V$_{4}$Co$_{5}$ in I4/mmm, no. 139; r²SCAN; electrons per atom (filled shells, V 3d): 4.0; band centre from the Fermi level (filled shells, V 3d): -2.23 eV; electrons per atom (filled shells, Co 3d): 7.8; band centre from the Fermi level (filled shells, Co 3d): -2.57 eV
Cu$_{5}$ZnIn$_{2}$ in P4/mmm, no. 123; r²SCAN; electrons per atom (filled shells, Cu 3d): 9.8; band centre from the Fermi level (filled shells, Cu 3d): -3.41 eV; electrons per atom (filled shells, Zn 3d): 10; band centre from the Fermi level (filled shells, Zn 3d): -7.90 eV; electrons per atom (filled shells, In 5s): 1.3; band centre from the Fermi level (filled shells, In 5s): -6.74 eV
HfRu$_{6}$P$_{4}$ in P$\bar{6}$m2, no. 187; r²SCAN; electrons per atom (filled shells, Hf 5d): 2.9; band centre from the Fermi level (filled shells, Hf 5d): -3.29 eV; electrons per atom (filled shells, Ru 4d): 7.3; band centre from the Fermi level (filled shells, Ru 4d): -3.07 eV; electrons per atom (filled shells, P 3p): 3.4; band centre from the Fermi level (filled shells, P 3p): -5.49 eV
C$_{5}$H$_{5}$BrCuIN$_{2}$ in P2$_{1}$/c, no. 14; r2SCAN+rVV10; electrons per atom (filled shells, H 1s): 0.5; band centre from the valence band top (filled shells, H 1s): -7.60 eV; electrons per atom (filled shells, I 5p): 5.5; band centre from the valence band top (filled shells, I 5p): -3.06 eV; electrons per atom (filled shells, Br 4p): 5.0; band centre from the valence band top (filled shells, Br 4p): -3.73 eV
HfMn$_{2}$Al$_{5}$ in I4/mmm, no. 139; r²SCAN; electrons per atom (filled shells, Hf 5d): 3.6; band centre from the Fermi level (filled shells, Hf 5d): -2.54 eV; electrons per atom (filled shells, Mn 3d): 5.9; band centre from the Fermi level (filled shells, Mn 3d): -2.43 eV; electrons per atom (filled shells, Al 3p): 2.3; band centre from the Fermi level (filled shells, Al 3p): -3.84 eV
Tl$_{2}$Ni$_{3}$PtSe$_{6}$ in P$\bar{3}$m1, no. 164; r²SCAN; electrons per atom (filled shells, Tl 6s): 1.9; band centre from the valence band top (filled shells, Tl 6s): -5.33 eV; electrons per atom (filled shells, Tl 6p): 1.1; electrons per atom (filled shells, Ni 3d): 8.7; band centre from the valence band top (filled shells, Ni 3d): -1.78 eV; electrons per atom (filled shells, Pt 5d): 8.5
TbTc$_{2}$ in P6$_{3}$/mmc, no. 194; r²SCAN; electrons per atom (filled shells, Tb 5d): 2.2; band centre from the Fermi level (filled shells, Tb 5d): -2.12 eV; electrons per atom (filled shells, Tc 4d): 6.1; band centre from the Fermi level (filled shells, Tc 4d): -2.37 eV
Ba3Pd2Sb4 in C2/m; r2SCAN+rVV10; electrons per atom (filled shells, Sb 5p): 4.0; band centre from the Fermi level (filled shells, Sb 5p): -2.58 eV
C$_{10}$H$_{9}$AgF$_{3}$N$_{3}$O$_{3}$S in P$\bar{1}$, no. 2; r2SCAN+rVV10; electrons per atom (filled shells, F 2p): 5.1; band centre from the valence band top (filled shells, F 2p): -6.15 eV
MgCo$_{3}$O$_{6}$ in C2, no. 5; r2SCAN+U; electrons per atom (filled shells, Co 3d): 7.1; band centre from the valence band top (filled shells, Co 3d): -2.49 eV; electrons per atom (filled shells, O 2p): 5.0; band centre from the valence band top (filled shells, O 2p): -3.26 eV
Cs$_{3}$Sr$_{2}$UO$_{6}$ in C2/m, no. 12; r2SCAN+U; electrons per atom (filled shells, O 2p): 5.1; band centre from the valence band top (filled shells, O 2p): -2.48 eV
Zr$_{6}$Zn$_{5}$Ga in Immm, no. 71; r²SCAN; electrons per atom (filled shells, Zr 4d): 3.4; band centre from the Fermi level (filled shells, Zr 4d): -2.01 eV; electrons per atom (filled shells, Zn 3d): 9.9; band centre from the Fermi level (filled shells, Zn 3d): -7.57 eV; electrons per atom (filled shells, Ga 4s): 1.2; band centre from the Fermi level (filled shells, Ga 4s): -7.04 eV
C10H20MoN2O2 in P-1; r2SCAN+rVV10; electrons per atom (filled shells, C 2p): 2.8; band centre from the valence band top (filled shells, C 2p): -6.55 eV; electrons per atom (filled shells, O 2p): 4.7; band centre from the valence band top (filled shells, O 2p): -5.71 eV
HfNiRhCu in Pmmm, no. 47; r²SCAN; electrons per atom (filled shells, Hf 5d): 3.1; band centre from the Fermi level (filled shells, Hf 5d): -3.90 eV; electrons per atom (filled shells, Ni 3d): 8.9; band centre from the Fermi level (filled shells, Ni 3d): -2.42 eV; electrons per atom (filled shells, Rh 4d): 8.4; band centre from the Fermi level (filled shells, Rh 4d): -3.54 eV
RbK2UCl6 in R3; r2SCAN+U; electrons per atom (filled shells, Rb 4p): 6.0; band centre from the valence band top (filled shells, Rb 4p): -11.47 eV; electrons per atom (filled shells, K 3p): 6.0; band centre from the valence band top (filled shells, K 3p): -14.24 eV; electrons per atom (filled shells, U 6d): 1.6; electrons per atom (filled shells, U 5f): 3.2
TlCuCoCl$_{5}$ in P1, no. 1; r2SCAN+U+rVV10; electrons per atom (filled shells, Tl 6s): 2.0; band centre from the valence band top (filled shells, Tl 6s): -2.83 eV; electrons per atom (filled shells, Tl 6p): 0.8; electrons per atom (filled shells, Cu 3d): 9.4; band centre from the valence band top (filled shells, Cu 3d): -2.23 eV; electrons per atom (filled shells, Co 3d): 7.2
C$_{7}$H$_{11}$MnN$_{2}$O$_{4}$P in P2$_{1}$, no. 4; r2SCAN+rVV10; electrons per atom (filled shells, N 2p): 3.5; band centre from the valence band top (filled shells, N 2p): -5.80 eV; electrons per atom (filled shells, H 1s): 0.6; band centre from the valence band top (filled shells, H 1s): -7.36 eV; electrons per atom (filled shells, Mn 3d): 5.2; band centre from the valence band top (filled shells, Mn 3d): -1.73 eV
Y6Al3O in Cmc21; r²SCAN; electrons per atom (filled shells, Y 4d): 1.9; band centre from the Fermi level (filled shells, Y 4d): -1.57 eV; electrons per atom (filled shells, Al 3p): 2.5; band centre from the Fermi level (filled shells, Al 3p): -1.72 eV; electrons per atom (filled shells, O 2p): 4.8; band centre from the Fermi level (filled shells, O 2p): -5.69 eV
Sc$_{3}$Zn in Immm, no. 71; r²SCAN; electrons per atom (filled shells, Sc 3d): 2.0; band centre from the Fermi level (filled shells, Sc 3d): -0.96 eV; electrons per atom (filled shells, Zn 3d): 9.9; band centre from the Fermi level (filled shells, Zn 3d): -7.08 eV
LiH$_{2}$At in Cmcm, no. 63; r2SCAN+rVV10; electrons per atom (filled shells, H 1s): 1.0; band centre from the valence band top (filled shells, H 1s): -4.86 eV; electrons per atom (filled shells, At 6p): 5.6; band centre from the valence band top (filled shells, At 6p): -0.99 eV
NbPd$_{4}$Cu$_{2}$ in P1, no. 1; r²SCAN; electrons per atom (filled shells, Nb 4d): 4.1; band centre from the Fermi level (filled shells, Nb 4d): -3.34 eV; electrons per atom (filled shells, Pd 4d): 9.3; band centre from the Fermi level (filled shells, Pd 4d): -3.44 eV; electrons per atom (filled shells, Cu 3d): 9.7; band centre from the Fermi level (filled shells, Cu 3d): -2.83 eV
CrMnFeGe in Imm2, no. 44; r²SCAN; electrons per atom (filled shells, Ge 4s): 1.4; band centre from the Fermi level (filled shells, Ge 4s): -9.87 eV; electrons per atom (filled shells, Ge 4p): 3.4; band centre from the Fermi level (filled shells, Ge 4p): -4.18 eV
Sr$_{3}$Ni$_{4}$As$_{4}$ in Immm, no. 71; r²SCAN; electrons per atom (filled shells, Ni 3d): 9.0; band centre from the Fermi level (filled shells, Ni 3d): -1.66 eV; electrons per atom (filled shells, As 4s): 1.7; band centre from the Fermi level (filled shells, As 4s): -11.34 eV; electrons per atom (filled shells, As 4p): 4.2; band centre from the Fermi level (filled shells, As 4p): -3.44 eV
Na$_{3}$PaNp$_{2}$Se$_{6}$ in C2/m, no. 12; r2SCAN+rVV10; electrons per atom (filled shells, Se 4p): 4.7; band centre from the Fermi level (filled shells, Se 4p): -3.93 eV
Sr$_{5}$Zn$_{4}$In in P4/mmm, no. 123; r²SCAN; electrons per atom (filled shells, Zn 3d): 10; band centre from the Fermi level (filled shells, Zn 3d): -7.18 eV; electrons per atom (filled shells, In 5s): 1.7; band centre from the Fermi level (filled shells, In 5s): -5.11 eV; electrons per atom (filled shells, In 5p): 2.9; band centre from the Fermi level (filled shells, In 5p): -1.15 eV
Mg3Cd in P63/mmc; r²SCAN; electrons per atom (filled shells, Cd 4d): 10; band centre from the Fermi level (filled shells, Cd 4d): -9.29 eV
La$_{5}$Ga in C2/m, no. 12; r²SCAN; electrons per atom (filled shells, Ga 4p): 1.9; band centre from the Fermi level (filled shells, Ga 4p): -1.61 eV
SrAg$_{2}$GaSn in I4mm, no. 107; r²SCAN; electrons per atom (filled shells, Ag 4d): 9.8; band centre from the Fermi level (filled shells, Ag 4d): -5.04 eV; electrons per atom (filled shells, Ga 4s): 1.4; band centre from the Fermi level (filled shells, Ga 4s): -6.31 eV; electrons per atom (filled shells, Ga 4p): 2.7; band centre from the Fermi level (filled shells, Ga 4p): -2.38 eV
SrCu$_{2}$P$_{4}$ in I4/mmm, no. 139; r²SCAN; electrons per atom (filled shells, Cu 3d): 9.7; band centre from the Fermi level (filled shells, Cu 3d): -4.29 eV; electrons per atom (filled shells, P 3p): 3.9; band centre from the Fermi level (filled shells, P 3p): -5.07 eV
C16H10Cl2N2O4 in P21/c; r2SCAN+rVV10; electrons per atom (filled shells, N 2p): 3.0; band centre from the valence band top (filled shells, N 2p): -7.10 eV; electrons per atom (filled shells, Cl 3p): 5.1; band centre from the valence band top (filled shells, Cl 3p): -3.76 eV
ZrAgSn$_{2}$ in P4/nmm, no. 129; r²SCAN; electrons per atom (filled shells, Zr 4d): 3.2; band centre from the Fermi level (filled shells, Zr 4d): -1.85 eV; electrons per atom (filled shells, Ag 4d): 9.8; band centre from the Fermi level (filled shells, Ag 4d): -5.04 eV; electrons per atom (filled shells, Sn 5s): 1.4; band centre from the Fermi level (filled shells, Sn 5s): -7.50 eV
La$_{3}$Ga$_{2}$Si$_{3}$ in Cmcm, no. 63; r²SCAN; electrons per atom (filled shells, Ga 4p): 2.2; band centre from the Fermi level (filled shells, Ga 4p): -3.12 eV; electrons per atom (filled shells, Si 3p): 2.8; band centre from the Fermi level (filled shells, Si 3p): -2.99 eV